Computed values

r2SCAN on HSE06 geometries gives the strontium-hydrogen pair (Sr(Hf)–H(i)) in ferroelectric orthorhombic hafnium(IV) oxide (charge 0, spin 1/2, about C1 symmetry, nucleus: Hf with 7 O at 2.01 to 2.32 Å, 2.09 Å from the atom with the most spin) (remark: this charge is never the stable one; the electron may be partly the host's own; the isotropic part lacks core polarization) an isotropic component of the ¹⁷⁷Hf hyperfine tensor of -21.8 MHz and a ¹⁷⁷Hf anisotropic hyperfine parameter b (A∥ = a + 2b) of -0.85 MHz.